DFT results

Compound; Case; Method; Remark; Result
β-gallium oxide; substitutional Sn impurity at the Ga site complexed with a native O interstitial, charge -1, on the O site with 3 Ga at 1.84 to 1.94 Å and the Ga site with 6 O at 1.94 to 2.07 Å, atom: Ga with 5 O at 1.86 to 1.96 Å, 2.0 Å from the defect; HSE06 ΔSCF on r2SCAN geometries; such values missed their lab check, which had only other elements; "Ga 2p XPS chemical shift vs. the equivalent site in the defect-free crystal -0.68 eV; Ga 2p binding energy minus its site-averaged value in the defect-free lattice -0.64 eV"
amorphous In-Ga-Zn oxide (In:Ga:Zn = 1:3:2); "Ga atom (neighbours O at 1.88, 1.89 and 1.90 Å; H at 1.54 Å; nearest metal Ga at 3.01 Å; 1.54 Å from the defect) at an O vacancy holding two H (charge 0; as two H on metals; the missing O was bonded to 1 In, 1 Ga and 2 Zn; nearest metals Zn at 1.7 Å, Ga at 1.9 Å, Zn at 2.3 Å, In at 2.4 Å and Zn at 3.5 Å)"; LAK ΔSCF on r2SCAN geometries; "not checked against measurements; a learned potential made the glass"; EB(Ga 2p) − ⟨EB(Ga 2p, defect-free film)⟩ 0.57 eV
CuAu-I ordered In₀.₅Ga₀.₅As; substitutional Y impurity at the Ga site, In and Ga in alternate (001) planes (the real alloy is mostly random), charge 0, atom: Ga with 4 As at 2.43 to 2.49 Å, 4.3 Å from the defect; PBEsol ΔSCF on r2SCAN geometries; "such values missed their lab check, which had only other elements; one k-point can split like atoms by about 0.3 eV"; Ga 2p core-level shift relative to the perfect crystal -0.03 eV
a-In–Ga–Zn–O with cation ratio In:Ga:Zn = 1:1:4; "Ga atom (neighbours O at 1.84, 1.84 and 1.87 Å; H at 1.61 Å; nearest metal Zn at 3.19 Å; 1.61 Å from the defect) at an O vacancy holding two H (charge 0; as two H on metals; the missing O was bonded to 2 Ga and 1 Zn; nearest metals Zn at 1.9 Å, Ga at 1.9 Å, Ga at 2.1 Å, Ga at 3.0 Å and Ga at 3.1 Å)"; LAK ΔSCF on r2SCAN geometries; "not checked against measurements; a learned potential made the glass; includes a lasting rearrangement of the glass"; EB(Ga 2p) − ⟨EB(Ga 2p, defect-free film)⟩ -0.15 eV